First-principles data

DFT-r2SCAN predicts that Sc2RuGe in P4/mmm has an absorption of a small sphere in water (400 to 700 nm) of 14 μm²/μm³ and an absorption of a small sphere in water (700 to 1350 nm) of 4.4 μm²/μm³.

DFT-r2SCAN gives cubic YRh$_4$In in F$\bar{4}$3m an absorption of a small sphere in water (400 to 700 nm) of 15 μm²/μm³ and an absorption of a small sphere in water (700 to 1350 nm) of 3.5 μm²/μm³.

DFT-r2SCAN predicts that orthorhombic W$_3$Fe in Cmmm has an absorption of a small sphere in water (400 to 700 nm) of 11 μm²/μm³ and an absorption of a small sphere in water (700 to 1350 nm) of 4.4 μm²/μm³.

DFT-r2SCAN gives Zn2Sn2As3N in C2 an absorption of a small sphere in water (400 to 700 nm) of 8.3 μm²/μm³ and an absorption of a small sphere in water (700 to 1350 nm) of 1.7 μm²/μm³.

DFT-r2SCAN gives tetragonal Sr$_2$Pd$_4$AlGe$_3$ in P$\bar{4}$m2 an absorption of a small sphere in water (400 to 700 nm) of 36 μm²/μm³ and an absorption of a small sphere in water (700 to 1350 nm) of 5.3 μm²/μm³.

DFT-r2SCAN predicts that cubic YScNiRh in F$\bar{4}$3m has an absorption of a small sphere in water (400 to 700 nm) of 21 μm²/μm³ and an absorption of a small sphere in water (700 to 1350 nm) of 8.1 μm²/μm³.

DFT-r2SCAN predicts that TiNiSi-type LaPdSn has an absorption of a small sphere in water (400 to 700 nm) of 17 μm²/μm³ and an absorption of a small sphere in water (700 to 1350 nm) of 7.2 μm²/μm³.

DFT-r2SCAN predicts that LaMgPd in Pnma has an absorption of a small sphere in water (400 to 700 nm) of 23 μm²/μm³ and an absorption of a small sphere in water (700 to 1350 nm) of 6.0 μm²/μm³.